When FeCoO4 (Imm2) (on the lattice of FeIrO4) is calculated with HSE06, the maximum local spin moment is 1.945 μ_B.
When TlCrF$_{6}$ (R$\bar{3}$) (+0.75% isotropic strain within the (0001) plane) is calculated with HSE06, the maximum local spin moment is 2.562 μ_B.
When α-oxygen (starting from the C2/m structure) is calculated with LDA, the maximum local spin moment is 0.564 μ_B.
When RbCo$_{3}$O$_{6}$ (C2/m) (+2% biaxial (010) strain at constant perpendicular cell length) is calculated with HSE06 (remark: doubtful: the run may have ended in a false, metastable or unconverged electronic or spin state), the maximum local spin moment is 1.052 μ_B.
When Li$_{2}$BaCrO$_{4}$ (I$\bar{4}$2m) (up-down-up-down spin configuration) is calculated with r2SCAN, the maximum local spin moment is 1.508 μ_B and the ΔE relative to the FM-initialised state is -0.571 meV per Cr atom.
We ran r²SCAN+rVV10 on CrCl$_{2}$ (chromium(II) chloride) (P2$_{1}$) and found that its maximum local spin moment is 3.556 μ_B. When CrCl2 (distorted rutile, Pnnm) is measured, the ordered moment is 3.86 μB (for Cr).
When GdNaS2 (R-3m) is calculated with LDA, the maximum local spin moment is 6.908 μ_B.
We ran mBEEF on C16H28CuN2O2 (C2/c) (-2.25% biaxial strain in the (100) plane) and found that its maximum local spin moment is 0.629 μ_B.
We ran HSE06 on MnSn2TaO8 (Cmm2) and found that its maximum local spin moment is 3.557 μ_B.
We ran HSE06 on PuF$_{3}$ (plutonium trifluoride) (P6$_{3}$/mmc) (+0.8% uniaxial strain parallel to [11$\bar{2}$0]) and found that its maximum local spin moment is 4.454 μ_B.
We ran revPBE0 on BaAl$_{2}$V$_{2}$O$_{8}$ (P$\bar{3}$) (constrained to the BaAl$_{2}$Zr$_{2}$O$_{8}$ lattice) and found that its maximum local spin moment is 0.953 μ_B.
We ran PBE+U on Cs2RbVF6 (P-1) and found that its maximum local spin moment is 1.890 μ_B.
We ran HSE06 on PbRhF$_{6}$ (R$\bar{3}$m) and found that its maximum local spin moment is 0.749 μ_B.
When PbFe4As10O22 (P-1) (+1% biaxial strain in the (001) plane) is calculated with rVV10 (remark: not the ground state), the maximum local spin moment is 3.922 μ_B, the E$_{strain}$ is 0.523 meV per atom and the mean biaxial stress (tension positive) is 0.539 GPa.
We ran HSE06 on AgMnI$_{4}$ (C2) (remark: not the ground state) and found that its maximum local spin moment is 4.262 μ_B.
When WNi$_{7}$ (Fm$\bar{3}$m) is calculated with LDA (remark: doubtful), the maximum local spin moment is 0.000 μ_B.
When Li$_{2}$MnCl$_{4}$ (I$\bar{4}$2m) (parallel spin configuration) is calculated with PBEsol+U, the maximum local spin moment is 4.266 μ_B.
We ran LAK on KCeRu2O6 (P4/mmm) (remark: doubtful) and found that its maximum local spin moment is 1.192 μ_B.
We ran HSE06 on VSe (P63/mmc) (+2.4% uniaxial strain along [1-100], other dimensions held) (remark: not the ground state) and found that its maximum local spin moment is 2.744 μ_B.
We ran PBEsol+SOC on Mg$_{5}$Ni$_{3}$O$_{8}$ (R$\bar{3}$m) (up-up-down magnetic order) and found that its maximum local spin moment is 1.535 μ_B, its max. abs. orbital moment on a single atom is 0.136 μ_B and its energy measured from the state obtained with initially parallel spins is 18.66 meV per Ni atom.
When MoF5 (C2/m) is calculated with r²SCAN+D3(BJ), the maximum local spin moment is 0.847 μ_B.
When MgMn4S4Te (I-4m2) is calculated with r2SCAN, the maximum local spin moment is 4.460 μ_B.
We ran HSE06 on FeGe$_{2}$F$_{6}$ (P$\bar{1}$) (-1% isotropic strain within the (001) plane) and found that its maximum local spin moment is 3.740 μ_B.
When NaCrSe2 (P-3m1) (at 3 GPa) is calculated with optPBE-vdW, the maximum local spin moment is 2.964 μ_B, the magnetocrystalline anisotropy K per atom (K > 0 for an easy axis) is 0.006 meV per atom, the magneto-crystalline anisotropy energy (MAE) per volume (positive values favour an easy axis) is 0.046 MJ/m³ and the m$_{L}$ (most magnetic element) is 0.005 μ_B. Experimentally, NaCrSe2 (R-3m) at ambient pressure has an ordered moment of 2.3 μB (for Cr, neutron diffraction).